Simulation summary

DFT (PBEsol) gives BaSrTi2O6 [Amm2] (at 8 GPa) a largest Sr–ligand distance in the first coordination shell of 2.750 angstrom and a relative change in volume ΔV/V_0 of -4.475 %.
DFT (PBEsol) predicts that SrSnO3 [Imma] (-3% biaxial strain parallel to (001)) has a largest Sr–ligand distance in the first coordination shell of 2.561 angstrom and a relative change in the (001) interplanar spacing of 2.080 %.
DFT (r2SCAN) gives Sr2ZrTiO6 [Pmm2] (under 8 GPa pressure) a largest Sr–ligand distance in the first coordination shell of 3.054 angstrom and a relative change in volume ΔV/V_0 of -4.615 %.
DFT (PBE) predicts that SrAg2 [Imma] has a largest Sr–ligand distance in the first coordination shell of 4.237 angstrom.
DFT (PBE) predicts that SrTiO3 [Amm2] (-3% uniaxial strain along [001]) has a largest Sr–ligand distance in the first coordination shell of 2.804 angstrom and an average transverse strain of 0.580 %.
DFT (r2SCAN) predicts that Sr3ZrHfTiO9 [Amm2] (under 12 GPa pressure) has a largest Sr–ligand distance in the first coordination shell of 2.899 angstrom and a relative change in volume ΔV/V_0 of -5.881 %.
DFT (PBE) predicts that Sr2PbTiO6 [P4mm] (+1.5% shear deformation between [110] and [001]) (remark: doubtful: the result may have an error that comes from the set-up or the analysis) has a largest Sr–ligand distance in the first coordination shell of 2.891 angstrom.
DFT (r2SCAN) gives Sr2HfTiO6 [Amm2] a largest Sr–ligand distance in the first coordination shell of 3.042 angstrom.